The (11-20) surface of Y2Cu2GeSn (space group P3m1) (8.7 Å film) was studied in hybrid DFT (HSE06) (remark: doubtful: it includes the strain energy of another functional's geometry), where its surface energy equals 1.39 J/m2. The (10-10) surface of TiCu3Al2 (space group P63/mmc) (10.6 Å film) was studied in SG4 (remark: doubtful: it includes the strain energy of another functional's geometry), where its surface energy equals 2.10 J/m2. The (110) surface of RhPt2Ni2Al5 (space group P4/mmm) (6.2 Å film) was studied in r2SCAN+rVV10, where its surface energy equals 1.79 J/m2. Within DFT (LDA), a (1 1 0)-oriented surface of ordered FeGe0.5Si0.5 (space group P4/mmm, no. 123) (7.9 Å film) (remark: doubtful: it includes the strain energy of another functional's geometry) is found to have a surface energy of 1.78 J/m2. Within WC, a (0001)-oriented surface of C40 TiSi2 (space group P6222, no. 180) (6.5 Å film) (remark: doubtful: it includes the strain energy of another functional's geometry) is found to have a surface energy of 2.04 J/m2. A (11-20)-oriented surface of corundum-type In2O3 (8.3 Å film) was studied in DFT-PBEsol, where its surface energy equals 1.36 J/m2. A (0 0 1)-oriented surface of RuNiSi (space group Pnma, no. 62) (10.4 Å film) was studied in hybrid DFT (HSE06) (remark: doubtful: it includes the strain energy of another functional's geometry), where its surface energy equals 2.72 J/m2. A (1 0 0)-oriented surface of TiNbSb (space group I4mm, no. 107) (5.3 Å film) was studied in vdW-DF3-opt2 (remark: doubtful: it includes the strain energy of another functional's geometry), where its surface energy equals 1.93 J/m2. Within MS0, a (1 0 1)-oriented surface of MoSi2-type Au2Al (6.2 Å film) (remark: doubtful: it includes the strain energy of another functional's geometry) is found to have a surface energy of 1.37 J/m2. Within hybrid DFT (HSE06), a (0 0 1)-oriented surface of RuGa2 (space group Fddd, no. 70) (13.0 Å film) (remark: doubtful: it includes the strain energy of another functional's geometry) is found to have a surface energy of 1.94 J/m2. A (0 0 1)-oriented surface of NiBi2O6 (space group P42/mnm, no. 136) (14.7 Å film) was studied in hybrid DFT (HSE06) (remark: doubtful: it includes the strain energy of another functional's geometry), where its surface energy equals 1.55 J/m2. A (1 0 1)-oriented surface of Y2SiSe (space group I41/amd, no. 141) (10.3 Å film) was studied in HISS (remark: doubtful: it includes the strain energy of another functional's geometry), where its surface energy equals 0.95 J/m2. A (10-10)-oriented surface of SrRh2 (space group P63/mmc, no. 194) (4.7 Å film) was studied in DFT-PBEsol, where its surface energy equals 1.19 J/m2. The (0001) surface of Mg3Zr2 (space group R-3m) (12.9 Å film) was studied in hybrid DFT (HSE06) (remark: doubtful: it includes the strain energy of another functional's geometry), where its surface energy equals 2.28 J/m2. The (110) surface of Rh2CoAl3 (space group P4/mmm) (8.3 Å film) was studied in hybrid DFT (HSE06) (remark: doubtful: it includes the strain energy of another functional's geometry), where its surface energy equals 2.12 J/m2. Within DFT-PBEsol, a (1 0 0)-oriented surface of Ir2CoNi (space group I-4m2, no. 119) (7.2 Å film) is found to have a surface energy of 3.11 J/m2. A (0 0 1)-oriented surface of LaCoBC (space group P4/nmm, no. 129) (7.7 Å film) was studied in hybrid DFT (HSE06) (remark: doubtful: it includes the strain energy of another functional's geometry), where its surface energy equals 0.42 J/m2. Within PET-OMat-S (machine-learned potential), a (1 0 0)-oriented surface of orthorhombic LuFeO3 (5.5 Å film) is found to have a surface energy of 1.25 J/m2. Within PBEsol+SOC, a (0 1 0)-oriented surface of URuB4 (space group Cmmm, no. 65) (9.3 Å film) (remark: doubtful: it includes the strain energy of another functional's geometry) is found to have a surface energy of 3.15 J/m2. A (11-20)-oriented surface of RbK2Bi (space group P-6m2, no. 187) (9.3 Å film) was studied in r2SCAN+D4, where its surface energy equals 0.29 J/m2. Within TM, a (1 0 0)-oriented surface of B5As3Sb2 (space group C2, no. 5) (11.7 Å film) (remark: doubtful: it includes the strain energy of another functional's geometry) is found to have a surface energy of 1.66 J/m2. A (11-20)-oriented surface of ordered ScP0.5As0.5 (space group R-3m, no. 166) (5.6 Å film) was studied in MACE-MPA-0 (machine-learned potential), where its surface energy equals 1.46 J/m2. A (0 1 0)-oriented surface of Y3C (space group Immm, no. 71) (5.0 Å film) was studied in PET-OMat-S (machine-learned potential), where its surface energy equals 0.68 J/m2. The (100) surface of TlSe-type InGaTe2 (space group I4/mcm) (12.4 Å film) was studied in DFT (LDA) (remark: doubtful: it includes the strain energy of another functional's geometry), where its surface energy equals 0.26 J/m2. Within EAM (force field), a (0 1 0)-oriented surface of Ta3Mo (space group Immm, no. 71) (9.2 Å film) is found to have a surface energy of 2.09 J/m2. Within PET-OMat-S (machine-learned potential), a (1 1 0)-oriented surface of YZr2Zn (space group P4mm, no. 99) (4.6 Å film) is found to have a surface energy of 1.05 J/m2. A (1 0 0)-oriented surface of beta-TiCu4 (4.5 Å film) was studied in r2SCAN+D3(BJ), where its surface energy equals 2.22 J/m2. Within r2SCAN+D3(BJ)-ATM, a (11-20)-oriented surface of CsNaCd2Sb2 (space group P-3m1, no. 164) (4.8 Å film) is found to have a surface energy of 0.41 J/m2. The (110) surface of In2AsSb (space group Pmc21) (15.4 Å film) was studied in DFT (r2SCAN), where its surface energy equals 0.45 J/m2. A (0 1 0)-oriented surface of Cu2SiS2Se (space group Imm2, no. 44) (16.5 Å film) was studied in hybrid DFT (HSE06), where its surface energy equals 0.26 J/m2. Within AM05, a (11-20)-oriented surface of CaAuSb (space group P63mc, no. 186) (4.6 Å film) is found to have a surface energy of 0.89 J/m2. Within PET-OMAD-S (machine-learned potential), a (1 1 0)-oriented surface of TaCo (space group Cmcm, no. 63) (4.2 Å film) is found to have a surface energy of 2.56 J/m2.